First-principles data

With MACE-MPA-0 (machine-learned potential), we obtain for cubic barium silicide (+2% biaxial strain parallel to (111), zero out-of-plane strain) an E_strain of 8.160 meV atom⁻¹ and an avg. in-plane stress (+ = tension) of 2.423 GPa.
Calculations on Ag2CdGeSe2Te2 [C2] (+1% uniaxial strain parallel to [010]) with BLYP yield an E_strain of 0.206 meV atom⁻¹ and a uniaxial stress (tension positive) of 0.216 GPa.
With r²SCAN, we obtain for Cd2Zn2S3Se [Cmm2] (+1.2% uniaxial strain parallel to [010]) an E_strain of 0.680 meV atom⁻¹ and a uniaxial stress (tension positive) of 0.782 GPa.
With MACE-MPA-0 (machine-learned potential), we obtain for CsNa2Bi [Pmmn] (-1.5% uniaxial strain along [010], other dimensions held) an E_strain of 0.529 meV atom⁻¹ and a uniaxial stress (tension positive) of -0.279 GPa.
Calculations on Li2HgSnSeTe3 [Cm] (+1.6% uniaxial strain parallel to [010]) with PET-OMat-S (machine-learned potential) yield an E_strain of 0.914 meV atom⁻¹ and a uniaxial stress (tension positive) of 0.560 GPa.
With rigid-ion Morse (force field), we obtain for rutile GeO2 [P42/mnm] (+2% uniaxial strain along [110]) an E_strain of 4.814 meV atom⁻¹ and a uniaxial stress (tension positive) of 7.988 GPa.
Calculations on MgCdTe2 (magnesium cadmium telluride) [R3m] (-3% axial strain along [0001] at fixed cross-section) with PET-OMAD-S (machine-learned potential) yield an E_strain of 5.648 meV atom⁻¹ and a uniaxial stress (tension positive) of -1.807 GPa.
With PET-MAD-S 1.6+D3(BJ) (machine-learned potential), we obtain for HgTe (mercury(II) telluride) [F-43m] ((001) in-plane biaxial strain of -2.4%) an E_strain of 3.327 meV atom⁻¹ and an avg. in-plane stress (+ = tension) of -0.719 GPa.
Calculations on KHBr2 [R-3m] (-3.6% axial strain along [1-100] at fixed cross-section) with r²SCAN yield an E_strain of 1.654 meV atom⁻¹ and a uniaxial stress (tension positive) of -0.405 GPa.
Calculations on K3ScCl6 (potassium scandium chloride) [R-3] (+1.6% uniaxial strain parallel to [0001]) with GGA-PBEsol yield an E_strain of 0.403 meV atom⁻¹ and a uniaxial stress (tension positive) of 0.270 GPa.
Calculations on zinc-blende gallium mononitride (+3% axial strain along [111] at fixed cross-section) with PET-OMat-S (machine-learned potential) yield an E_strain of 11.18 meV atom⁻¹ and a uniaxial stress (tension positive) of 10.09 GPa.
Calculations on FrKF2 [R-3m] (-3.6% biaxial strain in the (0001) plane, other dimensions held) with GGA-PBEsol yield an E_strain of 12.99 meV atom⁻¹ and an avg. in-plane stress (+ = tension) of -2.708 GPa.
With GGA-PBEsol, we obtain for monoclinic hafnium molybdate [C2/c] (-1.5% uniaxial strain parallel to [100]) an E_strain of 0.832 meV atom⁻¹ and a uniaxial stress (tension positive) of -1.323 GPa.
Calculations on the Sc-Zr-Ru-Pt compound ScZrRuPt [F-43m] ((001) in-plane biaxial strain of +2%) with SOGGA (remark: doubtful) yield an E_strain of 0.251 meV atom⁻¹.
Calculations on Mg5S3Se2 [Cm] ((001) in-plane biaxial strain of +1.2%) with GGA-PBEsol yield an E_strain of 1.252 meV atom⁻¹ and an avg. in-plane stress (+ = tension) of 0.693 GPa.
With GGA-PBEsol, we obtain for Pb4SnS4Se [R-3m] ((0001) in-plane biaxial strain of -1%) an E_strain of 1.313 meV atom⁻¹ and an avg. in-plane stress (+ = tension) of -0.821 GPa.